Computed values

Li8S3O in Pm-3m | DFT-PBEsol (remark: doubtful: the cell and its end members may not have kept one structure) | mixing energy relative to Li2S and Li2O in the Fm-3m structure: 78.80 meV/atom
Li4SO in P4/mmm, No. 123 | AM05 (remark: doubtful: the cell and its end members may not have kept one structure) | mixing energy relative to Li2S and Li2O in the Fm-3m structure: 120.8 meV/atom